Simulation summary

Na2AlF5 (space group Immm), on the lattice of Ag2AlF5
functional: PET-MAD-S 1.6 (machine-learned potential)
G_VRH: 25.67 GPa
aggregate Young's modulus Y (VRH): 62.70 GPa
Poisson's ratio (Hill): 0.221
polycrystalline longitudinal sound velocity: 5.151 km/s
polycrystalline shear wave velocity: 3.082 km/s
Debye characteristic temperature from elastic data: 432.9 K

Nb7Si (space group I4/mmm, no. 139)
functional: MACE-MPA-0 (machine-learned potential)
G_VRH: 30.99 GPa
aggregate Young's modulus Y (VRH): 88.20 GPa
elastic tensor component C11: 242.8 GPa
elastic tensor component C12: 180.9 GPa
elastic tensor component C13: 162.5 GPa
elastic tensor component C33: 230.2 GPa